Simulation summary

With HSE06 on r2SCAN geometries, we obtain for heavily doped SiGe (F-43m) with 3.12% substitution of Si by C ([C] = 7.3×10²⁰ cm⁻³) (ordered alloy, periodic array of neutral dopants, at the undoped r2SCAN lattice, no spin-orbit coupling) (remark: this method missed its lab check; other states lie between the host-like edges) a theoretical Δ(E<sub>C</sub> − E<sub>V</sub>) on doping for the host-like band edges of 0.001 eV.
Calculations on a Ga atom (bonded to 5 O at 1.79 to 2.22 Å) in amorphous Ga-Zn oxide (Ga:Zn = 5:1) (defect-free, quenched sample 1) with DFT (r2SCAN) (remark: such values missed their lab check; a learned potential made the glass; the sign means little, as η is near 1) yield a ⁷¹Ga QCC (C_Q) of 24.3 MHz and an EFG tensor asymmetry of 0.96.
Calculations on the gas-phase reaction TeBr2 + NH3 → TeBr(NH2) + HBr with r2SCAN-D4//PBE0-D3(BJ) (remark: not checked against measurements; the barrier from the reactants' complex may be much higher) yield a ΔH^‡ at 298 K for one step, referenced to isolated reactants of 92.5 kJ mol⁻¹.
Calculations on single Mn atom on free-standing monolayer 1H-WS<sub>2</sub> with one S of the top layer substituted by O with rev-vdW-DF2 on r2SCAN+rVV10 geometries (remark: not checked against measurements; assumes that the spin changes freely) yield an energy barrier for penetration through the sheet from above, measured from the landing site of 3.02 eV and an E<sub>b</sub>(bottom→top) through the sheet, referenced to the landing site of 2.56 eV.
Calculations on phosphorus at the Σ7 (21-30)[0001] symmetric tilt grain boundary in hcp ruthenium (substituting on the most open Ru site, one solute atom per 0.61 nm²) with DFT (r2SCAN) (remark: this method missed its lab check) yield an E<sub>seg</sub> relative to a substitutional site in bulk Ru (negative if bound) of -0.76 eV.
Calculations on B-substituted wurtzite Al<sub>0.67</sub>Sc<sub>0.33</sub>N (8.33% cation-site substitution) ((0001) film at +1% biaxial strain, one quasi-random Al28Sc16B4N48 cell) with r2SCAN+rVV10 (remark: not checked against measurements) yield an open-circuit LA velocity along c, v<sub>L</sub>^D of 8.18 km s⁻¹.
With ωB97M-V/SMD//B3LYP-D4, we obtain for the aqueous oxidation of the Si-Si bond of SiH(SiH3)2-SiH3 (a cluster model of silicon) by H2O2 with F⁻ (3 further explicit waters, etchant at 1 mol/L, its parts already together, multistep oxidation) (remark: this method missed its lab check) a ΔE<sub>elec</sub> of the reactant complex vs. separated reactants of -31.8 kJ mol⁻¹, a TS1 electronic energy relative to infinitely separated reactants (Si-O bond forming, 2 H transfers) of 33.4 kJ mol⁻¹, an electronic energy of the intermediate relative to the separated reactants (with the bond whole) of 21.5 kJ/mol, an electronic energy of the second transition state relative to the separated reactants (Si-O forms, Si-Si breaks, O-O breaks and H transfer) of 57.7 kJ/mol and an electronic energy of the product complex relative to the isolated reactants of -509.9 kJ mol⁻¹.
With B3LYP-D4/C-PCM, we obtain for Si-H bond oxidation by aqueous HO<sub>2</sub>⁻ (SiGe cluster model Si(GeH<sub>3</sub>)F<sub>2</sub>-H) (3 further explicit waters, etchant at 1 mol/L, multistep oxidation) (remark: this method missed its lab check) a ΔG at 25 °C from the lower to the upper of the two points defining the ωB97M-V barrier of 52.7 kJ mol⁻¹.